First-principles data

According to r²SCAN on HSE06 geometries, Ge on Si's site next to interstitial Cu in α-quartz SiO2 (P3221) (charge 0, spin 1/2, about C1 symmetry, nucleus: Cu with 2 O at 1.93 to 1.98 Å and 1 Ge at 2.33 Å, part of the defect and with the most spin) (remark: transition-metal guests' couplings missed their lab check; this charge is never the stable one; much of the isotropic part may be the PAW potential's error; the orbital term is left out, and may be large) has a ⁶³Cu isotropic hyperfine constant of 210 MHz. At the r²SCAN+rVV10//rev-vdW-DF2 level, the reaction Mo(PhEt)2* → Mo(PhEt)* + PhEt* on Mo(110) precovered with 0.6 PhEt per nm² (1.75 nm² cell, PhEt: ethylbenzene) (remark: the same calculation in rev-vdW-DF2 missed its lab check on clean surfaces' barriers; the path may rise further; any barrier to entering the layer is left out; only an estimate, as no saddle converged) shows an E_TS relative to the gas-phase reactant of -1.42 eV. At the RPBE on rescaled rev-vdW-DF2 geometries level, Ta at one Si site 5.4 Å deep in the Si-terminated C49-TiSi2(021) slab (b the longest axis and a the shortest) (remark: the same calculation in rev-vdW-DF2 missed its lab check on pure metals; the real surface would probably be partly covered by its own adatoms) shows an E_f(Ta_Si) with respect to solid Ta and Si of 1.37 eV. According to r²SCAN ΔSCF on r²SCAN+rVV10 geometries, a surface O atom (bonded to 3 In, and to Hf of the adsorbate; 0.2 Å above the adsorbate-free surface's top heavy atom) beside intact adsorbed HfCl4 on bixbyite In2O3 exposing an adsorbate-free (111) plane (adsorption density 0.56 nm⁻²) (remark: its lab check passed, but had no case like this; partly dissociated, with a bond stretched by over 18%; at best metastable, as a reacted form is lower) has an O 1s binding energy (referenced to the vacuum level of the adsorbate-free surface, calibrated to one measured line) of 535.63 eV, an oxygen 1s core-electron binding energy shift (ΔCEBE) from the same level in the substrate of 0.69 eV, an initial-state contribution to the O 1s core-level shift relative to the substrate peak of 0.43 eV and a final-state contribution to the O 1s core-level shift relative to the substrate peak of 0.26 eV. According to r²SCAN molecular dynamics, one impact of a neutral 50 eV Ar atom on bare Cu(111) (incident at 75° from the normal, on a line that passes 1.68 Å from Cu at the top and 0.98 Å from Cu at the top, slab at 0 K, depths below the host's highest atom, negative above it) (remark: one trajectory, not a mean) has a projectile depth at 145.8 fs of -4.25 Å. According to r²SCAN+rVV10, the reaction O-H* + O-Ta(NMe2)4* → (O)2Ta(NMe2)3* + HNMe2 (later ligand exchange; following O-H* + Ta(NMe2)5 → O-Ta(NMe2)4* + HNMe2; the grafted Ta is bonded to one O of the surface) on hydroxylated h-La2O3(0001) with 10.0 OH/nm² (surface cell area 1.20 nm²) (remark: this method missed its lab check on barriers) has a barrier height of 0.28 eV and a reverse activation barrier with an intermediate as starting state of 0.22 eV. According to r²SCAN, N on O's site next to Sc on Hf's site in HfO2 (Pca21) (in its lowest form at each charge) (remark: the supercell may bias an open shell's anisotropy; not checked against measurements) has a formation energy shift per percent of tensile biaxial (001) strain, q = +3, at E_F = E_V of -138 meV/% and a strain derivative of the defect formation energy under uniaxial tension along [100], charge state +3, Fermi level at the VBM of -63 meV/%. According to GGA-PBEsol, the perovskite compound KTaO3 ((111) film, in-plane biaxial strain of +2%, s.g. Cm, pseudocubic lattice vectors a ≤ b ≤ c, one domain, T = 0 K, at fixed strain) (remark: the same calculation in r2SCAN+rVV10 missed its lab check; functionals disagree on how polar it is; seems to include a switch that may be irreversible; the cell is polar, so this may be a frozen ferroelectric's response; r2SCAN+rVV10 missed a lab check of how strain shifts anatase's soft mode; the soft mode is very sensitive to the pseudopotentials) has an out-of-plane ΔP at 1 MV/cm (softer polarity) of 26.71 μC/cm2 and an electrostatic energy density stored at 1 MV/cm in the dielectrically softer direction along the film normal of 7.46 J/cm³. At the RPBE//rev-vdW-DF2 level, Ir(hfac)(CO)2 adsorbed on Ir(211) precovered with 7.7 NH per nm² (1.82 nm² cell, hfac: hexafluoroacetylacetonate) (remark: the same calculation in rev-vdW-DF2 missed its lab check on clean surfaces; an adsorbed state may be short-lived; it may split as it lands; it binds differently on the clean surface) shows an adsorption energy difference from the bare surface (positive if weaker) of 2.24 eV. At the r²SCAN+rVV10 level, the etch step (*Ge)2(*GeI)GeI + I2(g) → (*Ge)(*GeI)GeI2 + *GeI (I2 breaking the Ge-Ge back bond) on Ge(100)-(2×1), with one I on each dimer atom (1.28 nm² cell) (remark: its k-points omit Γ, so the gap may be too wide) shows a calculated thin-slab bandgap (before the etch step, surface states included) of 1.13 eV and a calculated thin-slab energy gap with the products still on the surface, taking surface states into account of 0.96 eV. According to RPBE//rev-vdW-DF2, adsorbed AlI2 → adsorbed AlI + adsorbed I on θ-CuAl2(101) with Al/Cu termination has an activation barrier relative to the adsorbed reactant of 0.30 eV. At the r²SCAN+rVV10 level, wurtzite AlN with Mg on 8.33% of the cation sites and Si on 8.33% of the cation sites ((0001) film at +1% biaxial strain, one quasi-random Al40Mg4Si4N48 cell) shows a mean Si bond length of 1.786 Å. At the BEEF-vdW + harmonic transition-state theory on rescaled rev-vdW-DF2 geometries and vibrations level, inward diffusion of F at the Si/Ti-terminated Ti5Si3(0001) surface (the most weakly bound atom of an adsorbed layer of 4.2 F atoms/nm² (2 per cell), with the others left on the surface, from its most stable site up to 2.15 Å deep to that 2.15 to 4.3 Å deep) (remark: not checked against measurements; run without spin, though it may be magnetic) shows a decimal logarithm of the rate constant k in reciprocal seconds at 200 °C of -4.4, a decimal logarithm of the rate constant k in reciprocal seconds at 300 °C of -1.4 and a decimal logarithm of the rate constant k in reciprocal seconds at 400 °C of 0.7. At the r²SCAN-D4//ωB97X-D3(BJ) level, the gas-phase formation of SiH4 and BH2I from SiH3I and BH3 via ligand exchange (remark: not checked against measurements) shows an enthalpy of activation at 298 K (singlet pathway, from separated reactants) of 25.4 kJ/mol. According to PBEsol ΔSCF on HSE06 geometries, a Si atom (bonded to 4 O at 1.58 to 1.79 Å; 5.2 Å from the defect's centre; 4.5 Å into the amorphous SiO2 from the interface) at an O vacancy with added 2 H (charge +4; 0.2 Å into the amorphous SiO2 from the interface) in a stack of SiO2 on InGaZnO4 (both amorphous, model 2) (remark: atoms' shifts narrowly missed their lab check; one small model of the interface; atoms move off their sites; the passivant doesn't stay bonded at the defect; the frozen core made Si's shifts 12% too large in test molecules) has a Si 2p binding energy shift with respect to the same atom without the defect of 3.18 eV, a ΔE_B^initial(Si 2p) vs. the same atom without the defect of 3.21 eV and a final-state relaxation contribution to the Si 2p BE shift vs. the same atom with no defect of -0.03 eV. At the LAK on r²SCAN geometries level, AlAs (F-43m) with Zn on 3.12% of the Al sites (6.8×10²⁰ cm⁻³) (periodic array of neutral dopants, at the undoped r2SCAN lattice, no spin-orbit coupling) (remark: not checked against measurements) shows a dopant-induced energy shift of the lowest-lying state split from the valence-band edge of -0.498 eV, a spectral weight of the lowest sublevel of the split valence band edge of 7 %, an energy of the second-lowest VBM-derived level in the doped crystal relative to the undoped VBM of 0.121 eV and a second-lowest-sublevel spectral weight of the split valence band edge E_v of 91 %.